HSE run on BaCaTe4 in P4/nbm, tetragonal, (100) facet, film thickness 13.8 Å finished: mean distance to the closest neighbouring atom = 2.979 Å, extent of the slab's atomic coordinates along the surface normal = 12.61 Å, shortest interatomic distance = 2.772 Å
HSE run on LiLuTe2 in R-3m, rhombohedral, (11-20) facet, film thickness 6.3 Å finished: mean distance to the closest neighbouring atom = 2.883 Å, extent of the slab's atomic coordinates along the surface normal = 4.459 Å, shortest interatomic distance = 2.813 Å